CaTl3Na3Cl8 (R-3m, No. 166) by r²SCAN+rVV10 => volume 27.9 Å³/atom
Be2Ho2GeO7 (P-421m, No. 113) by DFT-r2SCAN => volume 10.7 Å³/atom
Ru2LaB6 (Immm, No. 71) by DFT-r2SCAN => volume 10.3 Å³/atom
ordered Pd3In0.75Al0.25 (P4/mmm, No. 123) by DFT-r2SCAN => volume 15.6 Å³/atom